Simulation summary

| compound | symmetry | case | theory | remark | result |
|---|---|---|---|---|---|
| zinc-blende SiC | - | W incorporated on the C sublattice, 1E20 defects/cm3 of charge +4, W shifted off its lattice site (interstitial-like, adjacent vacancy), phonon scattering by carriers not included | HSE06 (partly with r²SCAN force constants) + T-matrix and Boltzmann transport | the same calculation in r2SCAN missed its lab check on dopants that give free carriers; the defect's scattering is probably a little low; may not be converged in the phonon mesh | suppression of the phonon thermal conductivity at 300 K 81 %; 1/κ_defective − 1/κ_pristine at 300 K 8.1 m K/kW |
| zinc-blende GaP | - | O incorporated on the P sublattice, [defect] = 1×10²⁰ cm⁻³, q = -1, ignoring scattering from mobile carriers | HSE06 (partly with r²SCAN force constants) + T-matrix and Boltzmann transport | the same calculation in r2SCAN missed its lab check on dopants that give free carriers; the defect's scattering is probably a little low; from a small supercell, whose images affect the defect strongly | suppression of the phonon thermal conductivity at 300 K 66 %; 1/κ_defective − 1/κ_pristine at 300 K 17 m K/kW |
| wurtzite AlN | - | Sc incorporated on the Al sublattice, defect charge q = 0, n_def = 1 × 10^20 cm^-3, orientation-averaged | HSE06 (partly with r²SCAN force constants) + T-matrix and Boltzmann transport | the same calculation in r2SCAN missed its lab check | suppression of the phonon thermal conductivity at 300 K 41 %; 1/κ_defective − 1/κ_pristine at 300 K 2.1 m K/kW |
| diamond (C) | - | Li interstitial, [defect] = 1×10²⁰ cm⁻³, q = +1, ignoring scattering from mobile carriers | r²SCAN + T-matrix and Boltzmann transport | this method missed its lab check on dopants that give free carriers | suppression of the phonon thermal conductivity at 300 K 45 %; 1/κ_defective − 1/κ_pristine at 300 K 0.34 m K/kW |
| wurtzite GaN | P63mc | Si on N's site, charge -1, no free-carrier scattering, 1e20 defects/cm³, averaged over directions | PBEsol (partly with r²SCAN force constants) + T-matrix and Boltzmann transport | the same calculation in r2SCAN missed its lab check on dopants that give free carriers; the defect's scattering is probably a little low; the change in the bonds probably reaches beyond the atoms calculated | suppression of the phonon thermal conductivity at 300 K 48 %; 1/κ_defective − 1/κ_pristine at 300 K 4.1 m K/kW |
| ZB InP | - | F incorporated on the P sublattice, defect charge +2, F in a relaxed off-site position, scattering by free carriers excluded, 1e20 defects per cm³ | HSE06 (partly with r²SCAN force constants) + T-matrix and Boltzmann transport | the same calculation in r2SCAN missed its lab check on dopants that give free carriers; the defect's scattering is probably a little low; rough, as a distortion around the defect is nearly unstable | suppression of the phonon thermal conductivity at 300 K 78 %; 1/κ_defective − 1/κ_pristine at 300 K 51 m K/kW |
| monoclinic Ga2O3 | - | C incorporated on the Ga sublattice, tetrahedrally coordinated Ga site, q = +1, C displaced from the site after relaxation, defect density 1e20 cm⁻³, without free-carrier scattering, orientation-averaged | PBEsol (partly with r²SCAN force constants) + T-matrix and Boltzmann transport | the same calculation in r2SCAN missed its lab check on dopants that give free carriers; the defect's scattering is probably a little low; probably a little high, from the phonon mesh | suppression of the phonon thermal conductivity at 300 K 18 %; 1/κ_defective − 1/κ_pristine at 300 K 13 m K/kW |
| zinc-blende BP | F-43m, #216 | As interstitial, [defect] = 1×10²⁰ cm⁻³, q = -1, ignoring scattering from mobile carriers | r²SCAN + T-matrix and Boltzmann transport | this method missed its lab check on dopants that give free carriers | suppression of the phonon thermal conductivity at 300 K 73 %; 1/κ_defective − 1/κ_pristine at 300 K 5.7 m K/kW |
| monoclinic HfO2 | P21/c | Sn on Hf's site, charge -2, no free-carrier scattering, 1e20 defects/cm³, averaged over directions | r²SCAN + T-matrix and Boltzmann transport | this method missed its lab check on dopants that give free carriers; the defect's scattering is probably a little low; the host's anharmonic force constants fit less well than usual | suppression of the phonon thermal conductivity at 300 K 17 %; 1/κ_defective − 1/κ_pristine at 300 K 16 m K/kW |
| alpha-Al2O3 | R-3c | Sn on Al's site, charge -1, no free-carrier scattering, 1e20 defects/cm³, averaged over directions | PBEsol (partly with r²SCAN force constants) + T-matrix and Boltzmann transport | the same calculation in r2SCAN missed its lab check on dopants that give free carriers; the defect's scattering is probably a little low; may not be converged in the phonon mesh | suppression of the phonon thermal conductivity at 300 K 32 %; 1/κ_defective − 1/κ_pristine at 300 K 13 m K/kW |
| zinc-blende InAs | - | Zn incorporated on the In sublattice, [defect] = 1×10²⁰ cm⁻³, q = -1, ignoring scattering from mobile carriers | HSE06 (partly with r²SCAN force constants) + T-matrix and Boltzmann transport | the same calculation in r2SCAN missed its lab check on dopants that give free carriers; the defect's scattering is probably a little low; the change in the bonds probably reaches beyond the atoms calculated | suppression of the phonon thermal conductivity at 300 K 14 %; 1/κ_defective − 1/κ_pristine at 300 K 6.0 m K/kW |
| rutile SnO2 | - | Nb incorporated on the Sn sublattice, +1 charge state, 1 × 10²⁰ defects per cm³, excluding scattering by free carriers, isotropic average | HSE06 (partly with r²SCAN force constants) + T-matrix and Boltzmann transport | the same calculation in r2SCAN missed its lab check on dopants that give free carriers; the defect's scattering is probably a little low; the change in the bonds probably reaches beyond the atoms calculated | suppression of the phonon thermal conductivity at 300 K 13 %; 1/κ_defective − 1/κ_pristine at 300 K 3.2 m K/kW |
| cubic BN | F-43m, #216 | Al interstitial, [defect] = 1×10²⁰ cm⁻³, q = +3, ignoring scattering from mobile carriers | PBEsol (partly with r²SCAN force constants) + T-matrix and Boltzmann transport | the same calculation in r2SCAN missed its lab check on dopants that give free carriers; the defect's scattering is probably a little low | suppression of the phonon thermal conductivity at 300 K 66 %; 1/κ_defective − 1/κ_pristine at 300 K 2.3 m K/kW |
| zinc-blende GeSi | - | O interstitial, ordered host, 1×10²⁰ defects per cm³ in charge state 0 | PBEsol (partly with r²SCAN force constants) + T-matrix and Boltzmann transport | the same calculation in r2SCAN missed its lab check; from a small supercell, whose images affect the defect strongly; the real, disordered material conducts heat much less well; rough, as an atom is too loosely held to be harmonic | suppression of the phonon thermal conductivity at 300 K 42 %; 1/κ_defective − 1/κ_pristine at 300 K 6.6 m K/kW |
| rhombohedral ZnInGaO4 | R3m, #160 | Na incorporated on the In sublattice, modeled as ordered, 1 x 10^20 defects per cm^3 of charge -2, ignoring phonon scattering by free carriers, mean over all directions | HSE06 (partly with r²SCAN force constants) + T-matrix and Boltzmann transport | the same calculation in r2SCAN missed its lab check on dopants that give free carriers; the defect's scattering is probably a little low; the change in the bonds probably reaches beyond the atoms calculated; the real, disordered material conducts heat much less well; probably a little high, from the phonon mesh | suppression of the phonon thermal conductivity at 300 K 15 %; 1/κ_defective − 1/κ_pristine at 300 K 7.0 m K/kW |
| beta-Si3N4 | - | Pt incorporated on the Si sublattice, off-centre Pt configuration, q = -4, n_def = 1 × 10^20 cm^-3, phonon–electron scattering omitted, directional avg. | PBEsol (partly with r²SCAN force constants) + T-matrix and Boltzmann transport | the same calculation in r2SCAN missed its lab check on dopants that give free carriers; the defect's scattering is probably a little low; this method makes the pure crystal's conductivity far too high; a defect's relative effect may be much too large | suppression of the phonon thermal conductivity at 300 K 77 % |
| Ge-I | - | substitutional Mo dopant, neutral defect with 2 unpaired electrons, concentration 1 × 10²⁰ cm⁻³ | HSE06 (partly with r²SCAN force constants) + T-matrix and Boltzmann transport | the same calculation in r2SCAN missed its lab check; leaves out scattering by the defect's spin or reorientation; from a small supercell, whose images affect the defect strongly | suppression of the phonon thermal conductivity at 300 K 35 %; 1/κ_defective − 1/κ_pristine at 300 K 8.2 m K/kW |
| diamond cubic Si | Fd-3m | I on Si's site, charge +1, no free-carrier scattering, 1e20 defects/cm³ | PBEsol (partly with r²SCAN force constants) + T-matrix and Boltzmann transport | the same calculation in r2SCAN missed its lab check on dopants that give free carriers; rough, as its electronic state depends on the k-points | suppression of the phonon thermal conductivity at 300 K 65 %; 1/κ_defective − 1/κ_pristine at 300 K 14 m K/kW |
| zinc-blende ZnSe | F-43m | Mg on Zn's site, neutral, 1e20 defects/cm³ | r²SCAN + T-matrix and Boltzmann transport | this method missed its lab check | suppression of the phonon thermal conductivity at 300 K 8.6 %; 1/κ_defective − 1/κ_pristine at 300 K 5.2 m K/kW |
| zinc-blende GaAs | F-43m, #216 | B incorporated on the Ga sublattice, uncharged defects, concentration 1×10^20 cm^-3 | PBEsol (partly with r²SCAN force constants) + T-matrix and Boltzmann transport | the same calculation in r2SCAN missed its lab check | suppression of the phonon thermal conductivity at 300 K 25 %; 1/κ_defective − 1/κ_pristine at 300 K 9.4 m K/kW |
| cubic BAs | F-43m, #216 | Mo incorporated on the B sublattice, q = +1, S = 2/2, without phonon–carrier scattering, n_def = 1×10²⁰ cm⁻³ | r²SCAN + T-matrix and Boltzmann transport | this method missed its lab check on dopants that give free carriers; leaves out scattering by the defect's spin or reorientation | suppression of the phonon thermal conductivity at 300 K 92 %; 1/κ_defective − 1/κ_pristine at 300 K 7.9 m K/kW |
| zinc-blende AlP | F-43m, #216 | Sb incorporated on the Al sublattice, uncharged defects, concentration 1×10^20 cm^-3 | PBEsol (partly with r²SCAN force constants) + T-matrix and Boltzmann transport | the same calculation in r2SCAN missed its lab check; from a small supercell, whose images affect the defect strongly; the force constants are rough | suppression of the phonon thermal conductivity at 300 K 68 %; 1/κ_defective − 1/κ_pristine at 300 K 26 m K/kW |
| zinc-blende AlAs | F-43m, #216 | Ga incorporated on the Al sublattice, uncharged defects, concentration 1×10^20 cm^-3 | HSE06 (partly with r²SCAN force constants) + T-matrix and Boltzmann transport | the same calculation in r2SCAN missed its lab check | suppression of the phonon thermal conductivity at 300 K 40 %; 1/κ_defective − 1/κ_pristine at 300 K 6.7 m K/kW |